DFT results

Calculations on the Mg(In)-N(O) associate in bixbyite indium oxide [Ia-3] (charge +2, C1 symmetry, local vibrational mode: the 2nd highest of 2, in a phonon gap) with r²SCAN (remark: its lab check passed, but had no case like this; may lie within the host's longitudinal optical band) yield a ²⁴Mg → ²⁶Mg isotope shift of the harmonic frequency (defect Mg atom substituted) of -0.3 cm⁻¹.

With r²SCAN, we obtain for the B(Ge)-Li(i) associate in germanium (at the measured lattice, charge 0, C3v symmetry, local vibrational mode: the 4th highest of 4) (remark: may depend on the cell's size and k-points) a change in harmonic vibrational wavenumber on substituting ⁶Li for ⁷Li in the defect of 22.3 cm⁻¹ and a ¹¹B→¹⁰B isotope shift of the harmonic frequency for the defect's B atom of 0.4 cm⁻¹.

With r²SCAN, we obtain for the W(Hf)-H(i) associate in HZO [Pc] (polar orthorhombic phase, Hf and Zr in alternate (001) planes, charge +1, C1 symmetry, local vibrational mode: the 3rd highest of 3, a bend or wag of H across its bond to O) (remark: may lie within the host's longitudinal optical band) a ¹⁶O → ¹⁸O isotope shift of the harmonic frequency for an O atom 0.97 Å from the defect H atom of -2.4 cm⁻¹.

With r²SCAN, we obtain for the N(O)-H(i) associate in alpha-quartz germanium dioxide (charge 0, C1 symmetry, local vibrational mode: the 2nd highest of 3, a bend or wag of H across its bond to N) a harmonic wavenumber shift Δν for ¹⁵N-for-¹⁴N substitution at the defect's nitrogen atom of -5.9 cm⁻¹.

Calculations on the Si(Hf)-W(Hf) associate in baddeleyite-type hafnium oxide (charge 0, C1 symmetry, local vibrational mode: the 2nd highest of 2, mainly a stretch of O-Si) with r²SCAN (remark: its lab check passed, but had no case like this; may lie within the host's longitudinal optical band) yield an isotopic shift Δν in the harmonic approximation (³⁰Si relative to ²⁸Si at the Si atom of the defect) of -6.7 cm⁻¹ and a ¹⁶O → ¹⁸O isotope shift of the harmonic frequency for an O atom 1.66 Å from the defect Si atom of -27.1 cm⁻¹.

Calculations on the O(As)-V(Al) associate in aluminum arsenide (charge -2, C3v symmetry, local vibrational mode: the 3rd highest of 4, in a phonon gap) with r²SCAN (remark: its lab check passed, but had no case like this) yield an isotopic shift in harmonic frequency when the defect's ¹⁶O is replaced by ¹⁸O of -8.2 cm⁻¹.

Calculations on the V(B)-H(i) associate in boron nitride [F-43m] (charge -1, C1 but nearly C3v symmetry, local vibrational mode: the highest of 2, mainly a stretch of N-H) with r²SCAN yield a Δω_harm (H→D at the defect) of -816.4 cm⁻¹, a harmonic isotopic frequency ratio ω_H/ω_D (D substituted for the H atom of the defect) of 1.367 and a harmonic ¹⁴N → ¹⁵N isotope shift for an N atom 1.04 Å from the defect H atom of -6.5 cm⁻¹.

With r²SCAN, we obtain for the B(Al)-Ca(Al) associate in aluminum nitride (charge 0, Cs symmetry, local vibrational mode: the highest of 2, mainly a stretch of N-B) a ¹¹B→¹⁰B isotope shift of the harmonic frequency for the defect's B atom of 33.7 cm⁻¹ and a harmonic ¹⁴N → ¹⁵N isotope shift for an N atom 1.44 Å from the defect B atom of -13.7 cm⁻¹.